DFT results

Q: What does OFR2 give for a neutral Li interstitial in ZrW2MoS8 (space group Cm) (24-atom cell, from the pure elements) (remark: doubtful: it includes the strain energy of another functional's geometry)?
A: The formation energy is -2.10 eV.

Task: estimate the LDA result for the (110) surface of Ni2CuAl3 (space group P4/mmm) (4.1 Å film) (remark: doubtful).
Answer: density of states within about 0.2 eV of the Fermi level 0.521 states/eV per atom

Task: estimate the LDA result for a (100)-oriented IrIn<sub>2</sub>O<sub>6</sub> surface (space group Pnnm) (10.0 Å thick film).
Answer: work function 6.57 eV

Task: estimate the r2SCAN result for the H<sub>i</sub><sup>0</sup> defect in Ba<sub>2</sub>SrAg (space group R3m) (28-atom supercell).
Answer: density of states within about 0.4 eV of the Fermi level 1.101 states/eV per atom

Q: What does PBEsol give for PtIn<sub>2</sub> (space group I4/mcm)?
A: The density of states within about 0.2 eV of the Fermi level is 0.385 states/eV per atom.

Task: estimate the r2SCAN+D3(BJ)+SOC result for the O<sub>N</sub> defect (site 2 of 8) in YSc<sub>3</sub>In<sub>4</sub>N<sub>8</sub> (space group R3m) (4.17% O-doped).
Answer: calculated widest gap near the Fermi level 0.954 eV and calculated gap between filled and empty levels 0.000 eV

Q: What does r2SCAN give for the Cd<sub>Pd</sub> defect in Be<sub>12</sub>Pd (space group I4/mmm) (1 out of 4)?
A: The substitution energy is 3.37 eV.

Q: What does HSE06 give for the Nb<sub>Ti</sub> defect in Ti<sub>2</sub>MoGe<sub>6</sub> (space group C222) (1 out of 8) (remark: doubtful: it includes the strain energy of another functional's geometry)?
A: The substitution energy is 0.14 eV.

Task: estimate the PET-OMat-S (machine-learned potential) result for the (11-20) surface of NbAu2 (space group P6/mmm) (6.9 Å film).
Answer: surface energy 1.62 J/m2

Task: estimate the rVV10 result for VPt<sub>3</sub>Se<sub>6</sub>Te<sub>2</sub> (space group P-3m1).
Answer: density of states within about 0.4 eV of the Fermi level 0.495 states/eV per atom, spin polarisation near the Fermi level 47.57 % and largest spin moment on one atom 1.648 μB

Task: estimate the PBEsol result for the Zn<sub>Al</sub> defect in Hf<sub>6</sub>PtAl<sub>2</sub> (space group P-62m) (1 out of 6).
Answer: density of states within about 0.4 eV of the Fermi level 0.895 states/eV per atom

Task: estimate the PBEsol result for the Co<sub>Ni</sub> defect (site 2 of 3) in Ni<sub>8</sub>In<sub>2</sub>Bi (space group P4/mmm) (1 out of 32) (remark: doubtful).
Answer: largest spin moment on one atom 1.283 μB

Q: What does PET-OMat-S (machine-learned potential) give for TiNb<sub>3</sub>Co<sub>4</sub>Cu<sub>2</sub> (space group Amm2)?
A: The elastic Debye temperature is 358.3 K.

Task: estimate the HISS result for a (010) film of AlCu (about 8 Å thick (on the ordered crystal's own axes), with Sn for the outermost Al) (remark: doubtful).
Answer: work function 4.20 eV

Q: What does r2SCAN+rVV10 give for ordered Ba<sub>0.5</sub>Sr<sub>0.5</sub>PbO<sub>2</sub> (space group Cmmm)?
A: The volume is 18.0 Å³/atom.

Q: What does PBEsol give for Pt4Cu3Al3 (space group P3m1)?
A: The density of states within about 0.2 eV of the Fermi level is 0.382 states/eV per atom.